## Pmc21 MgZnO$_{2}$ doped with 1.3×10^21 cm^-3 Zr on Mg sites (6.25% substitution), ordered alloy, periodic array of neutral dopants, at the undoped r2SCAN lattice, no spin-orbit coupling
HSE06 on r²SCAN geometries results
remark: not checked against measurements
centroid of the lowest Zr d-derived conduction-band level above the VBM: 6.26 eV
low-energy edge of the lowest zirconium d level in the conduction band above the valence-band edge: 6.07 eV
top of the lowest resonant Zr d band in the CB, measured from the VBM: 6.31 eV
occupancy of the lowest-energy Zr d-like state in the CB: 0.0 %
percentage of the lowest Zr d level in the conduction band residing on Zr: 68 %